First-principles data

* tetragonal MgHgSi$_2$P$_4$ (I-4, No. 82), Ag-for-Hg substitution (AgHg), on 1 of 5 sublattice sites: r2SCAN+SOC theoretical largest energy gap near the Fermi level 1.442 eV, theoretical gap between the highest occupied and lowest unoccupied levels 0.000 eV
* ReI3 (P21/m), Cl substituting for I (site 3 of 6), 1 in 18: HSE06 theoretical largest energy gap near the Fermi level 1.339 eV, theoretical gap between the highest occupied and lowest unoccupied levels 1.339 eV